Simulation summary

When the N dopant at the O site of amorphous Ga-Zn-O with cation ratio Ga:Zn = 5:1 (at an O site originally bonded to Ga at 1.81 Å, Ga at 1.84 Å, Zn at 2.08 Å, Fermi level at the conduction band minimum, against ½N2 and ½O2) is calculated with HSE06 (remark: a learned potential made the glass; not checked against measurements, and a related check on crystals missed; a single hole may be bound too weakly; one site in one model), the E_f (q = 0) is 4.72 eV. When cyclic CCH2CH2CH(O)CHCH2CH2CH adsorbed on the Rh(111) surface is calculated with RPBE//rev-vdW-DF2 (remark: the same calculation in rev-vdW-DF2 missed its lab check), the E_f [H2O(g)/CH4(g)/H2(g) reference] is 10.63 eV. We ran RPBE//rev-vdW-DF2 on CHCHCHC adsorbed on Si-terminated TiSi(210) (axes b < c < a) (remark: the same calculation in rev-vdW-DF2 missed its lab check) and found that its formation energy relative to CH4(g) and H2(g) is 5.46 eV. When BH2* on B-precovered Ir(111), 21.3 B nm⁻² (1.03 nm² cell) is calculated with RPBE//rev-vdW-DF2 (remark: the same calculation in rev-vdW-DF2 missed its lab check on clean surfaces; the search may have missed a lower arrangement of the layer), the formation energy relative to BH3(g) and H2(g) is -1.85 eV and the ΔΔE_ads vs. clean surface (positive = weaker binding) is -0.10 eV. When MoO2(CH3)I adsorbed on Mo(111) is calculated with optB88-vdW//rev-vdW-DF2 (remark: the same calculation in rev-vdW-DF2 missed its lab check), the reaction energy of formation from solid molybdenum and the gases CH4, HI, H2O and H2 is -5.16 eV. We ran HSE06 on a peroxo species hosting self-trapped holes (charge state +2) in amorphous In-Ga-Zn-O (cation composition 1:1:2) (on atoms within a few Å of an O site at the top of the valence band, originally bonded to Zn at 1.88 Å, Zn at 1.90 Å, Zn at 1.91 Å, Fermi level at the conduction band minimum, against the perfect film) (remark: a learned potential made the glass; not checked against measurements, and a related check on crystals missed; one site in one model; includes a lasting rearrangement of the glass) and found that its E_f (q = +2) is 3.66 eV. When an O vacancy close to the interface between Al2O3 and the cation-terminated (001) surface of In0.5Ga0.5As (0.8 Å into the amorphous Al2O3 from interface 2, the lower cation-terminated (001) face of In0.5Ga0.5As against Al2O3, at a site bonded to 1 Al + 1 Ga + 1 In, Fermi level at the VBM of In0.5Ga0.5As, against O2 molecules) is calculated with HSE06 (remark: one site in one model; includes a wider rearrangement of the stack; not checked against measurements), the E_f (q = +1) is 4.49 eV, the E_f (q = 0) is 4.24 eV, the E_f (q = -1) is 5.23 eV and the E_f (q = -2) is 6.21 eV. We ran optB88-vdW//rev-vdW-DF2 on CN on Al-terminated Al3Ta(110) (remark: the same calculation in rev-vdW-DF2 missed its lab check) and found that its E_f [CH4(g)/NH3(g)/H2(g) reference] is 2.16 eV. When the F dopant at the O site of amorphous In-Zn-O with cation ratio In:Zn = 1:5 (at an O site originally bonded to Zn at 2.00 Å, Zn at 2.11 Å, In at 2.15 Å, In at 2.21 Å, Fermi level at the conduction band minimum, against ½F2 and ½O2) is calculated with HSE06 (remark: a learned potential made the glass; not checked against measurements; one site in one model; in a larger cell the conduction band may take its electrons), the E_f (q = -1) is 0.07 eV. We ran RPBE//rev-vdW-DF2 on B2 on Al-terminated RuAl(100) (remark: the same calculation in rev-vdW-DF2 missed its lab check) and found that its formation energy relative to BH3(g) and H2(g) is 0.35 eV. We ran HSE06 (relaxed in HSE06) on self-trapped holes (a peroxide at charge +2) in amorphous In-Zn oxide (In:Zn = 1:1) (on atoms within a few Å of an O site at the top of the valence band, originally bonded to Zn at 1.95 Å, Zn at 1.97 Å, Zn at 2.16 Å, In at 2.17 Å, Fermi level at the conduction band minimum, against the perfect film) (remark: a learned potential made the glass; not checked against measurements, and a related check on crystals missed; one site in one model) and found that its E_f (q = +2) is 1.86 eV. We ran HSE06 on one added water molecule (whole or as two hydroxyls) in amorphous In-Ga oxide (In:Ga = 3:1) (at a site beside a void where it rests at charge 0 as two hydroxyls, with O bonded to Ga at 1.94 Å, In at 2.18 Å, and O bonded to In at 2.21 Å, In at 2.23 Å, Fermi level at the conduction band minimum, against water vapour) (remark: a learned potential made the glass; not checked against measurements, and a related check on crystals missed; without dispersion; one site in one model) and found that its E_f (q = 0) is -1.02 eV. When interstitial O in amorphous InGaZnO4 (at a site where it rests at charge 0 as a peroxide ion, with O bonded to Ga at 1.96 Å, Zn at 2.07 Å, In at 2.38 Å, and O bonded to Ga at 2.05 Å, Ga at 2.12 Å, In at 2.38 Å, Fermi level at the conduction band minimum, against ½O2) is calculated with r²SCAN (remark: a learned potential made the glass; not checked against measurements, and a related check on crystals missed; a single hole may be bound too weakly; one site in one model; includes a lasting rearrangement of the glass), the E_f (q = -1) is -0.26 eV. We ran RPBE//rev-vdW-DF2 on CH3C(CH2)(CH3)N/ε-TaN(10-11) (N-terminated surface) (remark: the same calculation in rev-vdW-DF2 missed its lab check) and found that its E_f [CH4(g)/NH3(g)/H2(g) reference] is 2.92 eV. We ran rev-vdW-DF2 on SiCl2OH adsorbate on the silicon-terminated (112) face of tetragonal-phase MoSi2 (remark: this method missed its lab check) and found that its formation energy ΔEf with respect to gaseous H2O, SiH4, HCl and H2 is -3.54 eV. We ran HSE06 on one F atom replacing one O atom in amorphous In-Ga-Zn oxide (In:Ga:Zn atomic ratio 5:1:3) (at an O site originally bonded to Zn at 1.91 Å, Zn at 1.98 Å, In at 2.16 Å, In at 2.23 Å, Fermi level at the conduction band minimum, against ½F2 and ½O2) (remark: a learned potential made the glass; not checked against measurements; one site in one model) and found that its E_f (q = +1) is -0.64 eV and its E_f (q = -1) is 2.56 eV. When CHCHCH adsorbed on Al/Ni-terminated NiAl(110) is calculated with r2SCAN+rVV10//rev-vdW-DF2 (remark: the same calculation in rev-vdW-DF2 missed its lab check), the formation energy relative to CH4(g) and H2(g) is 3.94 eV. When one absorbed water molecule (undissociated or split into a hydroxyl pair) in an amorphous oxide with cation ratio In:Ga:Zn = 3:1:1 (at a site beside a void where it rests at charge 0 as two hydroxyls, with O bonded to In at 2.15 Å, In at 2.19 Å, In at 2.23 Å, and O bonded to Ga at 2.14 Å, In at 2.25 Å, In at 2.32 Å, Fermi level at the conduction band minimum, against water vapour) is calculated with HSE06 (relaxed in HSE06) (remark: a learned potential made the glass; not checked against measurements, and a related check on crystals missed; without dispersion; one site in one model), the E_f (q = 0) is -1.07 eV. We ran HSE06 (relaxed in HSE06) on a substitutional H on an O site in amorphous indium gallium oxide (In/Ga = 1/5) (mean over sites, Fermi level at the conduction band minimum, against ½O2 and ½H2) (remark: a learned potential made the glass; not checked against measurements) and found that its E_f (q = +1) is 3.84 eV. When an interstitially incorporated O2 molecule in amorphous indium-zinc oxide (In:Zn molar ratio of 5:1) (at a site beside a void where it rests at charge 0 as a triplet O2 molecule, with O bonded to In at 2.64 Å, and O bonded to In at 2.47 Å, Fermi level at the conduction band minimum, against O2 gas) is calculated with HISS (remark: a learned potential made the glass; not checked against measurements, and a related check on crystals missed; without dispersion; one site in one model; includes a lasting rearrangement of the glass), the E_f (q = -2) is -0.49 eV. When Ti(CH3)(NH3)Cl3 adsorbed on N/Ti-terminated TiN(100) is calculated with optB88-vdW//rev-vdW-DF2 (remark: the same calculation in rev-vdW-DF2 missed its lab check), the reaction energy of formation from solid titanium and the gases CH4, HCl, NH3 and H2 is -7.65 eV. When an O vacancy near the interface of amorphous Al2O3 on amorphous SiO2 (2.1 Å into the amorphous Al2O3 from interface 1, at a site bonded to 3 Al, Fermi level at the VBM of amorphous Al2O3, against O2 molecules) is calculated with r²SCAN (remark: one site in one model; an unsure charge correction; a lower structure may be missing; not checked against measurements), the E_f (q = +2) is 0.74 eV. We ran HSE06 (relaxed in HSE06) on an O2_i molecule in a-In-Ga-Zn-O at an In:Ga:Zn atomic ratio of 2:1:3 (at a site beside a void where it rests at charge 0 as a triplet O2 molecule, with O bonded to Zn at 2.29 Å, and O bonded to In at 2.55 Å, Fermi level at the conduction band minimum, against O2 gas) (remark: a learned potential made the glass; not checked against measurements, and a related check on crystals missed; without dispersion; one site in one model; includes a lasting rearrangement of the glass) and found that its E_f (q = -2) is 0.31 eV. We ran optB88-vdW//rev-vdW-DF2 on CH3C(CH3)N adsorbed on Al-terminated θ-CuAl2(001) (remark: the same calculation in rev-vdW-DF2 missed its lab check) and found that its E_f [CH4(g)/NH3(g)/H2(g) reference] is 1.30 eV.